Simulation summary

Ge31Se19Te50 glass was studied in r²SCAN+rVV10 (remark: a learned potential made the glass), where its average BEC of Ge equals 2.24 e, its average BEC of Se equals -1.73 e and its average BEC of Te equals -0.70 e.

Within r²SCAN+rVV10, Ge16S43Sb19Te22 glass (remark: a learned potential made the glass) is found to have an average BEC of Ge of 2.71 e, an average BEC of S of -1.78 e, an average BEC of Sb of 2.84 e and an average BEC of Te of -0.86 e.

Ge12Sb34Se54 glass was studied in r²SCAN+rVV10 (remark: a learned potential made the glass), where its average BEC of Ge equals 2.20 e, its average BEC of Sb equals 2.42 e and its average BEC of Se equals -2.00 e.

HfAlOxNy glass (Hf:Al = 88:12, O:N = 59:41) was studied in r²SCAN+rVV10 (remark: a learned potential made the glass), where its average BEC of Al equals 3.01 e, its average BEC of Hf equals 4.82 e, its average BEC of N equals -3.21 e and its average BEC of O equals -2.62 e.

La0.53Si0.3Ta0.17O1.82 glass was studied in r²SCAN+rVV10 (remark: a learned potential made the glass), where its average BEC of La equals 4.10 e, its average BEC of O equals -2.24 e, its average BEC of Si equals 3.29 e and its average BEC of Ta equals 5.40 e.

Within r²SCAN+rVV10, Ge0.6Bi0.34Si0.06O1.83 glass (remark: a learned potential made the glass) is found to have an average BEC of Bi of 3.91 e, an average BEC of Ge of 3.52 e, an average BEC of O of -1.98 e and an average BEC of Si of 3.43 e.

Within r²SCAN+rVV10, amorphous Hf50Si23Lu16Al11 oxide (remark: a learned potential made the glass) is found to have an average BEC of Al of 2.88 e, an average BEC of Hf of 4.68 e, an average BEC of Lu of 3.66 e, an average BEC of O of -2.16 e and an average BEC of Si of 3.45 e.

Within r²SCAN+rVV10, SiCaOxNy glass (Si:Ca = 64:36, O:N = 71:29) (remark: a learned potential made the glass) is found to have an average BEC of Ca of 2.39 e, an average BEC of N of -2.18 e, an average BEC of O of -1.88 e and an average BEC of Si of 3.05 e.

Within r²SCAN+rVV10, Ge0.5Pb0.5O1.5 glass (remark: a learned potential made the glass) is found to have an average BEC of Ge of 3.42 e, an average BEC of O of -2.11 e and an average BEC of Pb of 2.92 e.

Ge0.3Ga0.25Sn0.25W0.2O2.075 glass was studied in r²SCAN+rVV10 (remark: a learned potential made the glass), where its average BEC of Ga equals 3.08 e, its average BEC of Ge equals 3.48 e, its average BEC of O equals -1.86 e, its average BEC of Sn equals 4.06 e and its average BEC of W equals 5.12 e.

Within r²SCAN+rVV10, AlYOxNy glass (Al:Y = 54:46, O:N = 88:12) (remark: a learned potential made the glass) is found to have an average BEC of Al of 2.63 e, an average BEC of N of -2.46 e, an average BEC of O of -2.16 e and an average BEC of Y of 3.65 e.

La0.4Zr0.31Ti0.29O1.8 glass was studied in r²SCAN+rVV10 (remark: a learned potential made the glass), where its average BEC of La equals 4.32 e, its average BEC of O equals -2.58 e, its average BEC of Ti equals 4.59 e and its average BEC of Zr equals 5.09 e.

amorphous La58Ba42 oxide was studied in r²SCAN+rVV10 (remark: a learned potential made the glass), where its average BEC of Ba equals 2.64 e, its average BEC of La equals 3.89 e and its average BEC of O equals -2.61 e.

As28Sb8Se24Te40 glass was studied in r²SCAN+rVV10 (remark: a learned potential made the glass), where its average BEC of As equals 1.35 e, its average BEC of Sb equals 3.10 e, its average BEC of Se equals -1.64 e and its average BEC of Te equals -0.60 e.

Within r²SCAN+rVV10, amorphous Al58Sc22Si20 oxide (remark: a learned potential made the glass) is found to have an average BEC of Al of 2.79 e, an average BEC of O of -1.89 e, an average BEC of Sc of 3.48 e and an average BEC of Si of 3.21 e.

In0.57Hf0.25Al0.18O1.625 glass was studied in r²SCAN+rVV10 (remark: a learned potential made the glass), where its average BEC of Al equals 2.83 e, its average BEC of Hf equals 4.79 e, its average BEC of In equals 3.28 e and its average BEC of O equals -2.19 e.

Within r²SCAN+rVV10, B–N–H glass (46 at.% B, 16 at.% N and 38 at.% H, 1.966 g/cm3) (remark: a learned potential made the glass) is found to have an average BEC of B of 0.67 e, an average BEC of H of -0.02 e and an average BEC of N of -1.87 e.

Si0.74Mg0.2P0.06O1.83 glass was studied in r²SCAN+rVV10 (remark: a learned potential made the glass; the cells have voids), where its average BEC of Mg equals 2.01 e, its average BEC of O equals -1.62 e, its average BEC of P equals 3.41 e and its average BEC of Si equals 3.18 e.

Within r²SCAN+rVV10, Al0.48Zr0.31La0.21O1.655 glass (remark: a learned potential made the glass) is found to have an average BEC of Al of 2.85 e, an average BEC of La of 4.12 e, an average BEC of O of -2.25 e and an average BEC of Zr of 4.78 e.

As20Ge36Se44 glass was studied in r²SCAN+rVV10 (remark: a learned potential made the glass), where its average BEC of As equals 0.02 e, its average BEC of Ge equals 2.11 e and its average BEC of Se equals -1.70 e.

Within r²SCAN+rVV10, AlSiLaOxNy glass (Al:Si:La = 49:34:17, O:N = 92:8) (remark: a learned potential made the glass) is found to have an average BEC of Al of 2.75 e, an average BEC of La of 3.93 e, an average BEC of N of -2.17 e, an average BEC of O of -1.90 e and an average BEC of Si of 3.14 e.

Within r²SCAN+rVV10, Sn0.56Si0.23In0.21O1.895 glass (remark: a learned potential made the glass) is found to have an average BEC of In of 3.36 e, an average BEC of O of -1.97 e, an average BEC of Si of 3.40 e and an average BEC of Sn of 4.02 e.

In0.79W0.13Si0.08O1.735 glass was studied in r²SCAN+rVV10 (remark: a learned potential made the glass), where its average BEC of In equals 3.33 e, its average BEC of O equals -2.08 e, its average BEC of Si equals 3.26 e and its average BEC of W equals 5.48 e.

Within r²SCAN+rVV10, SiSrOxNy glass (Si:Sr = 62:38, O:N = 63:37) (remark: a learned potential made the glass) is found to have an average BEC of N of -2.24 e, an average BEC of O of -1.94 e, an average BEC of Si of 3.02 e and an average BEC of Sr of 2.47 e.

a-HfO2-SiO2-La2O3 (29.2 mol% SiO2 and 12.4 mol% La2O3, balance HfO2) was studied in r²SCAN+rVV10 (remark: a learned potential made the glass), where its average BEC of Hf equals 4.81 e, its average BEC of La equals 4.20 e, its average BEC of O equals -2.29 e and its average BEC of Si equals 3.42 e.

amorphous Si54H46 at 1.951 g/cm³ was studied in r²SCAN+rVV10 (remark: a learned potential made the glass), where its average BEC of H equals -0.56 e and its average BEC of Si equals 0.48 e.

amorphous Hf46Al38Si16 oxide was studied in r²SCAN+rVV10 (remark: a learned potential made the glass), where its average BEC of Al equals 2.94 e, its average BEC of Hf equals 4.70 e, its average BEC of O equals -2.12 e and its average BEC of Si equals 3.38 e.

As8Ge47Se45 glass was studied in r²SCAN+rVV10 (remark: a learned potential made the glass), where its average BEC of As equals -0.63 e, its average BEC of Ge equals 1.98 e and its average BEC of Se equals -1.94 e.

Within r²SCAN+rVV10, Ge5In6Se89 glass (remark: a learned potential made the glass) is found to have an average BEC of Ge of 2.49 e, an average BEC of In of 2.74 e and an average BEC of Se of -0.33 e.

SiAlOxNy glass (Si:Al = 68:32, O:N = 32:68) was studied in r²SCAN+rVV10 (remark: a learned potential made the glass), where its average BEC of Al equals 2.77 e, its average BEC of N equals -2.34 e, its average BEC of O equals -2.00 e and its average BEC of Si equals 3.20 e.

Within r²SCAN+rVV10, SiCaAlOxNy glass (Si:Ca:Al = 72:17:11, O:N = 41:59) (remark: a learned potential made the glass) is found to have an average BEC of Al of 2.67 e, an average BEC of Ca of 2.43 e, an average BEC of N of -2.31 e, an average BEC of O of -1.96 e and an average BEC of Si of 3.14 e.

Within r²SCAN+rVV10, Sn0.71Mg0.22Ga0.07O1.745 glass (remark: a learned potential made the glass) is found to have an average BEC of Ga of 2.97 e, an average BEC of Mg of 2.17 e, an average BEC of O of -2.04 e and an average BEC of Sn of 4.05 e.